DFT results

| Formula | Symmetry | Theory | E_form [eV atom⁻¹] |
|---|---|---|---|
| Fe7C3 | Pnma | r2SCAN+D4 | 0.17 |
| orthorhombic GdMnO3 (gadolinium manganese oxide) | Pnma | r²SCAN | -2.99 |